{"compound": "gas-phase reaction of MoO2F2 with (CH3)3CNH2 giving MoO2((CH3)3CNH)F and HF", "method": "ωB97X-D3(BJ)", "Mo-N distance (new bond in the first product) [Å]": 1.90, "Mo-N Mayer bond order (new bond in the first product)": 1.06, "Hirshfeld charge on the Mo in the first product [e]": 0.97, "H-F distance (new bond in the second product) [Å]": 0.93, "H-F Mayer bond order (new bond in the second product)": 0.97}